Crystal  Space group  Theory  Electron effective mass m* [mₑ]
B$_{3}$Al$_{5}$As$_{3}$P$_{5}$  R3m  DFT-r2SCAN  0.25